DFT results

ordered Co2NiAl1.5In1.5 [No. 139]
functional: DFT-PBEsol
energy of mixing from Co2NiAl3 and Co2NiIn3 in the P4/mmm structure: 79.30 meV/atom
Poisson's ratio (Hill average): 0.348
longitudinal speed of sound in a polycrystal: 5.377 km/s
transverse speed of sound in a polycrystal: 2.598 km/s
elastic Debye temperature: 368.3 K